InGaZnO4 in the amorphous phase, Zn atom (with a share of the trapped electrons; neighbours O at 1.92 and 1.95 Å; nearest metal Ga at 2.40 Å; 4.44 Å from the defect) at an O vacancy holding one H (charge -1; as H on metal; the missing O was bonded to 2 Ga and 2 Zn; nearest metals Zn at 2.0 Å, Ga at 2.0 Å, Zn at 2.0 Å, Ga at 2.4 Å and Zn at 3.3 Å)
functional: HSE06 ΔSCF on r2SCAN geometries
remark: not checked against measurements; a learned potential made the glass; metals trap two of the electrons, and in HSE06 such forms are almost never as stable as charge +1; without the cell's charged background, about 0.2 eV higher per unit of positive charge
ΔBE(Zn 2p) relative to the Zn mean in the defect-free film: 0.21 eV